Crystal  Space group  Case  Functional  Remark  Result
Cd2SnO4  Pbam, No. 55  -1.2% biaxial strain in the (100) plane  HSE06  -  maximum distance from Cd to its first-shell neighbors 2.426 Å; ε_zz (z normal to the (100) plane) 0.993 %
Ba2Sr2Bi2O  I4/mmm, No. 139  -  HSE12+SOC  doubtful: the cell and its end members may not have kept one structure  enthalpy of mixing ΔH_mix from the I4/mmm end members Ba4Bi2O and Sr4Bi2O 84.78 meV atom⁻¹